1. RhSn2 (I4/mcm, no. 140), biaxially strained by +2% in the (001) plane: DFT-r2SCAN (001) out-of-plane strain -1.315 %